First-principles data

[HSEsol] intermetallic TiGa7 in Fm-3m, no. 225: theoretical bandgap = 0.00 eV